DFT results

single Pd adatom at a close-packed step on the Nb(110) surface
functional: transition-state theory on r2SCAN+rVV10 with PBEsol's prefactor
remark: this method missed its lab check on barriers; the program warned about an electronic state; the slab's magnetism may be an artefact
terrace hopping rate per path at 25 °C: 36000 s⁻¹
terrace hopping rate per path at 100 °C: 1.2e+06 s⁻¹
terrace hopping rate per path at 250 °C: 6.9e+07 s⁻¹
terrace hopping rate per path at 400 °C: 6.4e+08 s⁻¹

isolated W adatom at the A-type step (square microfacet) of Rh(111)
functional: transition-state theory on PBEsol
remark: the same calculation in r2SCAN+rVV10 missed its lab check on barriers; the adatom is metastable, as it's lower once it enters or rearranges the surface
terrace hopping rate per path at 25 °C: 68000 s⁻¹
terrace hopping rate per path at 100 °C: 2.3e+06 s⁻¹
terrace hopping rate per path at 250 °C: 1.3e+08 s⁻¹
terrace hopping rate per path at 400 °C: 1.2e+09 s⁻¹

single Ag adatom at a close-packed step on the Au(100) surface
functional: transition-state theory on r2SCAN+rVV10
remark: this method missed its lab check on barriers
terrace hopping rate per path at 25 °C: 410 s⁻¹
terrace hopping rate per path at 100 °C: 38000 s⁻¹
terrace hopping rate per path at 250 °C: 6.8e+06 s⁻¹
terrace hopping rate per path at 400 °C: 1.2e+08 s⁻¹

single Sn adatom at a close-packed step on the Mo(110) surface
functional: transition-state theory on r2SCAN+rVV10
remark: this method missed its lab check on barriers; the slab's magnetism may be an artefact
terrace hopping rate per path at 25 °C: 28000 s⁻¹
terrace hopping rate per path at 100 °C: 1.1e+06 s⁻¹
terrace hopping rate per path at 250 °C: 6.7e+07 s⁻¹
terrace hopping rate per path at 400 °C: 6.6e+08 s⁻¹